Q: What does r2SCAN give for Ti2Pt2AlSb (space group I-42d) (at 300 K)?
A: The cubic-to-harmonic force ratio in percent at classical thermal displacements is 14, the four-phonon share of heat-carrying phonon scattering in per cent is 3 and the coherences' conductivity κ_C as a percentage of total lattice thermal conductivity is 1.

Task: estimate the r2SCAN result for Cu4HfS4 (space group I-42m).
Answer: strongest infrared line wavenumber 405 cm-1, band strength A of the most intense IR absorption 472 km/mol, total IR intensity 945 km/mol and highest polar LO phonon frequency 418 cm-1

Task: estimate the r2SCAN+rVV10 result for Ba3GdInS6 (space group R-3c) (at 300 K).
Answer: κ_L 1.9 W m-1 K-1, lattice thermal conductivity without isotope scattering 1.9 W m-1 K-1, κ_L at 100 nm grain size 1.3 W m-1 K-1, lattice thermal diffusivity α_L 1.3 mm²/s, volumetric heat capacity at constant volume 1.47 MJ/(m³ K) and heat-capacity-weighted phonon–phonon linewidth in per cent of frequency 2.8

Q: What does r2SCAN give for La4O4SeS2 (space group Amm2)?
A: The main Raman peak position is 394 cm-1, the area fraction of the most intense Raman line in per cent is 84, the differential Raman cross section per unit volume of the strongest line is 17000 ×10⁻⁹ per cm per sr, the Raman efficiency (total) is 21000 ×10⁻⁹ per cm per sr and the Tr(ε_∞)/3 is 5.62.